Simulation summary

* ordered GeSe₀.₇₅S₀.₂₅ in P1̄, No. 2, Co_Ge center, ordered alloy, 2i site coordinated by 1 S and 2 Se, mean distance 2.53 Å: DFT-HSE06 shortest Co–S separation, defect charge 0 2.33 angstrom, Δr(Co) from the lattice site, q = 0 0.67 angstrom, shortest Co–S separation, defect charge -1 2.46 angstrom, Δr(Co) from the lattice site, q = -1 0.83 angstrom
* Co on Mo's site beside O on S's site in free-standing monolayer 2H-MoS₂: DFT-HSE06 (remark: such sites, shapes and spins missed their lab check) distance from Co to the nearest S atom, charge state q = +1 2.18 angstrom, net atomic charge of Co from Bader analysis, charge state +1 0.59 e, distance from O to the nearest Mo atom, charge state q = +1 1.94 angstrom, net atomic charge of O from Bader analysis, charge state +1 -1.01 e, total magnetic moment (spin only) in charge state 0 3 μ_B, distance from Co to the nearest O atom, charge state q = 0 2.14 angstrom